Simulation summary

[DFT-LDA] TaTiW3 (I4mm, #107): density of states within about 0.2 eV of the Fermi level = 0.835 states/eV per atom
[HSE] La2CoSn (R3m, #160), biaxially strained by +1.6% in the (11-20) plane: density of states within about 0.2 eV of the Fermi level = 0.840 states/eV per atom, mean Fermi velocity = 2.170 10⁵ m/s, energy relative to the unstrained cell = 1.797 meV/atom, mean in-plane stress, positive in tension = 0.615 GPa